Relaxed structures from a DFT study of the etch step (*N)SiF3 + HF(g) → *NH + SiF4(g) (HF breaking the last Si-N back bond, with a neighbouring group of the surface as the proton's relay; once the site has reacted with 2 HF) on β-Si3N4(0001) with 6.0 OH and 6.0 NH per nm²

They can include metastable forms, forms that only their symmetry keeps from distorting, and reference structures, such as a clean host or a free molecule. Many lattices were held, and may come from another functional. Learned potentials proposed many of the starting structures, and made any amorphous part.

A slab (38 H, 60 N, 8 O and 44 Si atoms), relaxed in r2SCAN+rVV10 with the first 60 atoms held:
150
Lattice="13.1581 0 0 -6.5791 11.3953 0 0 0 25" pbc="T T F"
H 10.907 0.976 6
H 6.859 1.361 6
H 1.971 1.461 6
H 4.328 4.775 6
H 0.28 5.159 6
H 8.55 5.26 6
H -2.251 8.573 6
H 6.859 8.958 6
H 1.971 9.058 6
H 4.546 1.866 6.36
H -0.657 2.727 6.36
H 9.269 3.005 6.359
H -2.033 5.664 6.36
H 5.922 6.525 6.36
H 2.689 6.803 6.359
H 4.546 9.463 6.36
H -0.657 10.323 6.36
H -3.89 10.602 6.359
N 8.772 0 7.197
Si 10.487 0.212 7.197
Si 7.731 1.379 7.197
Si 1.52 2.207 7.197
N -0.203 2.392 7.197
N 4.609 2.426 7.197
N 8.752 2.779 7.197
N 2.193 3.798 7.197
Si 3.908 4.011 7.197
Si 1.152 5.177 7.197
Si 8.099 6.006 7.197
N -1.97 6.225 7.197
N 6.376 6.191 7.197
N 2.173 6.577 7.197
N -4.386 7.597 7.197
Si -2.672 7.809 7.197
Si 7.731 8.975 7.197
Si 1.52 9.804 7.197
N -0.203 9.989 7.197
N 4.609 10.023 7.197
N -4.406 10.375 7.197
N 4.386 0 8.649
N 10.985 1.02 8.649
N 1.97 1.372 8.649
N 6.783 1.406 8.649
Si 5.059 1.591 8.649
Si -1.152 2.42 8.649
Si 9.251 3.586 8.649
N -2.193 3.799 8.649
N 4.406 4.818 8.649
N 0.203 5.205 8.649
N 8.549 5.171 8.649
Si -1.52 5.389 8.649
Si 5.427 6.218 8.649
Si 2.672 7.384 8.649
N 4.386 7.597 8.649
N -2.173 8.617 8.649
N 1.97 8.969 8.649
N 6.782 9.003 8.649
Si 5.059 9.188 8.649
Si -1.152 10.017 8.649
Si -3.908 11.183 8.649
N 8.77 0.006 10.123
Si 10.491 0.198 10.097
Si 7.739 1.398 10.096
Si 1.501 2.214 10.087
N -0.224 2.399 10.101
N 4.625 2.418 10.098
N 8.77 2.793 10.101
N 2.19 3.801 10.147
Si 3.909 4 10.108
Si 1.156 5.191 10.111
Si 8.089 6.005 10.096
N -1.958 6.207 10.1
N 6.361 6.185 10.099
N 2.184 6.591 10.097
N -4.384 7.591 10.117
Si -2.664 7.793 10.098
Si 7.742 8.978 10.097
Si 1.506 9.812 10.092
N -0.217 9.994 10.098
N 4.615 10.007 10.1
N -4.375 10.36 10.088
N 2.01 1.316 11.432
N 6.792 1.439 11.548
N 8.564 5.188 11.538
Si 2.672 7.415 11.547
N -2.157 8.588 11.548
N 1.949 8.983 11.542
N 6.805 9.024 11.549
N 10.986 0.997 11.556
Si 5.066 1.578 11.552
Si -1.15 2.401 11.574
Si 9.259 3.613 11.557
N 4.399 4.8 11.572
N 0.223 5.237 11.572
Si -1.499 5.388 11.569
Si 5.425 6.204 11.566
N 4.39 7.597 11.649
Si 5.09 9.18 11.56
Si -1.154 9.99 11.563
Si -3.894 11.157 11.552
N -2.176 3.795 11.674
N -2.174 11.379 11.675
H 2.113 1.918 12.236
N 6.449 6.194 12.916
Si 10.459 0.214 13
Si 7.727 1.369 13.004
N -0.158 2.359 12.976
N 4.513 2.43 12.961
N 8.76 2.736 12.957
Si 3.909 4.038 13.042
Si 8.128 6.027 13.004
N -2.025 6.247 12.968
N 2.18 6.574 12.963
Si -2.689 7.832 13.022
Si 7.725 8.963 13.031
Si 1.538 9.81 13.01
N -0.161 10.001 12.972
N 4.563 10.042 12.963
N -4.428 10.354 12.965
N 8.759 0.001 13.148
Si 1.125 5.215 13.062
N -4.38 7.61 13.146
H 0.198 1.43 13.184
N 2.231 3.947 13.346
H 4.06 1.785 13.602
H 9.531 2.667 13.62
H 1.754 3.079 13.553
H -2.505 5.625 13.621
H 2.972 6.481 13.597
H 4.119 9.408 13.628
H -0.474 10.715 13.63
H -3.752 10.382 13.725
H -0.649 2.692 13.798
H 5.986 6.426 13.788
H 6.023 1.995 14.215
H 8.41 4.255 14.243
H -0.634 5.831 14.192
H 1.889 8.037 14.22
H -1.288 8.98 14.241
O 10.936 1.082 14.326
O 6.746 1.351 14.315
O 4.524 4.894 14.321
O 8.644 5.195 14.315
O -2.209 8.681 14.33
O 6.763 8.946 14.346
O 2.068 8.99 14.322
H 6.056 9.605 14.272
O 0.137 5.256 14.353
H 10.449 0.832 15.12
H 3.966 4.8 15.1
